Computed values

## baddeleyite-type hafnium dioxide, technetium substituting for hafnium, net spin 3 μB at charge 0 and 2 μB at charge -1
DD-r2SCAN results
remark: the host also self-traps holes; such values missed their lab check
vertical emission energy for radiative capture of a hole by the defect in charge state -1: 3.52 eV
vertical photoionization energy for hole emission from charge state 0: 5.30 eV